{"formula": "Cu3O5Sr2", "sg": "No. 65", "case": "(100) face, 3.9 Å film", "xc": "BLYP", "remark": "doubtful: it includes the strain energy of another functional's geometry", "surface formation energy [J/m^2]": 0.8}